Task: estimate the r2SCAN+U shifted to the HSE06 gap result for VZnBi2O6 (Cm).
Answer: refractive index at 589 nm in a direction 55° from the a axis 2.28, refractive index n along [010] at λ = 589 nm 2.37 and principal index of refraction at λ = 589 nm with vibration direction 18° from c 2.38

Task: estimate the r2SCAN result for Ti4GaC2Bi (P-6m2).
Answer: colour parameter L* 76, CIELAB red-green coordinate a* 3, CIE b* 9 and CIELAB chroma C* 9

Q: What does r2SCAN+rVV10 give for Pd3Se4 (R-3m)?
A: The E_f is -0.29 eV atom⁻¹.

Task: estimate the r2SCAN result for MgZnO2 (R-3m).
Answer: electric field gradient V_zz at Mg 0.75 ×10²¹ V/m², asymmetry parameter of the electric field gradient at Mg 0.00, magnitude of C_Q(Mg) 3.63 MHz, highest-frequency Mg NQR line 1.09 MHz, electric field gradient V_zz at Zn -23.1 ×10²¹ V/m² and asymmetry parameter of the electric field gradient at Zn 0.00

Q: What does r2SCAN+rVV10 shifted to the HSE06 gap give for NpAcTl2Se4 (P2/m)?
A: The refractive index along c* at a wavelength of 589 nm is 2.77, the n (E ∥ a, λ = 589 nm) is 2.92 and the refractive index n along [010] at λ = 589 nm is 3.40.

Task: estimate the r2SCAN result for Co6Sc3P5 (Pmmn).
Answer: E_f -0.95 eV atom⁻¹

Q: What does r2SCAN give for Mg3In3Ga2 (C2/m)?
A: The d_NN(Mg–Ga) is 2.99 Å, the d_NN(In–Ga) is 3.00 Å and the d_NN(Mg–In) is 3.16 Å.

Task: estimate the r2SCAN result for BiSn4Au3Ba2 (P-4m2).
Answer: absorption cross section per unit volume of a small sphere in water from 400 to 700 nm 16 μm²/μm³ and absorption cross section per unit volume of a small sphere in water from 700 to 1350 nm 5.0 μm²/μm³

Task: estimate the r2SCAN+rVV10 result for Ba2SiSe4 (P21/c).
Answer: average electron effective mass 0.95 m0

Task: estimate the r2SCAN result for CrYSi2 (Cmcm).
Answer: NN Si–Si separation 2.32 Å, d_NN(Cr–Si) 2.47 Å and d_NN(Y–Si) 3.04 Å

Q: What does r2SCAN give for AuNiLa2C (P4/mmm)?
A: The worst-axis resistivity scaling figure of merit ρ_0 × λ is 16.0 ×10⁻¹⁶ Ω m².

Task: estimate the r2SCAN result for W3Dy2O12 (C2/c).
Answer: B/G ratio 2.04, longitudinal speed of sound 4.18 km/s, transverse speed of sound 2.28 km/s, Debye velocity 2.54 km/s, Debye temperature 318 K and minimum lattice thermal conductivity κ_min 0.86 W/m-K

Q: What does r2SCAN give for FePt3 (P63/mmc)?
A: The d_NN(Fe–Pt) is 2.73 Å.

Q: What does r2SCAN give for SrPtF6 (R-3m)?
A: The computed minimum direct band gap is 3.17 eV and the computed energy gap including spin-orbit interaction is 2.85 eV.

Q: What does r2SCAN give for Zn2Co2Cr (I4/mmm)?
A: The E_f is 0.07 eV atom⁻¹.

Q: What does r2SCAN give for RuAgBa2O6 (Pmmn)?
A: The electric field gradient V_zz at Ba is -7.21 ×10²¹ V/m², the asymmetry parameter of the electric field gradient at Ba is 0.88, the magnitude of C_Q(Ba) is 41.1 MHz, the highest-frequency Ba NQR line is 23.1 MHz, the electric field gradient V_zz at Ru is 8.36 ×10²¹ V/m² and the asymmetry parameter of the electric field gradient at Ru is 0.14.

Q: What does r2SCAN give for CaSi3 (I4/mmm)?
A: The wavelength of the dip in reflectivity is 480 nm and the reflectance R(λ_dip) is 52 %.

Q: What does r2SCAN give for WBiY2O8 (Cmmm)?
A: The Fermi-level density of states is 0.15 per eV per atom.

Q: What does r2SCAN give for Cu2La3Si4 (C2/m)?
A: The stiffness coefficient c46 is -3.5 GPa.

Q: What does r2SCAN give for Y2CuAu (Fm-3m)?
A: The E_f is -0.57 eV atom⁻¹.

Q: What does r2SCAN give for Ga3Pd (Cmcm)?
A: The Fermi-level density of states is 0.24 per eV per atom.

Q: What does r2SCAN give for BiAu3Sr4 (I4/mmm)?
A: The 5d orbital population per Au atom (occupied states) is 9.9, the DOS-weighted average of E − E_F over occupied Au 5d states is -4.43 eV, the 6s orbital population per Bi atom (occupied states) is 1.8, the DOS-weighted average of E − E_F over occupied Bi 6s states is -10.76 eV, the 6p orbital population per Bi atom (occupied states) is 4.7 and the DOS-weighted average of E − E_F over occupied Bi 6p states is -2.00 eV.

Q: What does r2SCAN give for InMn2Hf3 (P4/mmm)?
A: The 5p orbital population per In atom (occupied states) is 2.4 and the DOS-weighted average of E − E_F over occupied In 5p states is -3.11 eV.

Task: estimate the r2SCAN result for Zn3Ag2 (C2/m).
Answer: 4d orbital population per Ag atom (occupied states) 9.9, DOS-weighted average of E − E_F over occupied Ag 4d states -5.41 eV, 3d orbital population per Zn atom (occupied states) 10 and DOS-weighted average of E − E_F over occupied Zn 3d states -7.93 eV

Task: estimate the r2SCAN result for InZn2RhBa (P4/mmm).
Answer: bulk modulus B_0 66 GPa

Task: estimate the r2SCAN result for Zn2Ga2Al3 (C2/m).
Answer: worst-axis resistivity scaling figure of merit ρ_0 × λ 6.99 ×10⁻¹⁶ Ω m²

Task: estimate the r2SCAN result for MgHf2Zr6 (P-6m2).
Answer: DOS(E_F) (with SOC) 0.97 per eV per atom and cohesive energy with SOC 5.18 eV atom⁻¹

Q: What does r2SCAN give for Sn2Au6Ba (P4/mmm)?
A: The bare Drude plasma energy is 4.70 eV, the smallest principal value of unscreened ħω_p is 4.63 eV, the position of the lowest plasmon resonance is 10.54 eV, the plasmonic figure of merit −ε′/ε″ at 633 nm is 0.07, the fraction of incident sunlight absorbed by an opaque specimen is 36 % and the T_lum (film thickness 10 nm) is 19 %.

Task: estimate the r2SCAN result for AuPd6Ta (P4/mmm) (remark: metallic, and in good metals electrons carry most of the heat).
Answer: B/G ratio 2.72, longitudinal speed of sound 4.57 km/s, transverse speed of sound 2.27 km/s, Debye velocity 2.55 km/s, Debye temperature 305 K and minimum lattice thermal conductivity κ_min 0.82 W/m-K

Task: estimate the r2SCAN+rVV10 result for Ag2KCs3Sb2 (Pm).
Answer: computed minimum direct band gap 1.33 eV and computed energy gap including spin-orbit interaction 1.32 eV

Task: estimate the r2SCAN result for Zn3Ag2Y2 (C2/m).
Answer: colour parameter L* 82, CIELAB red-green coordinate a* 0.00, CIE b* 11 and CIELAB chroma C* 11

Q: What does r2SCAN+rVV10 give for V2MnTe6 (C2/m)?
A: The bulk modulus B_0 is 35 GPa.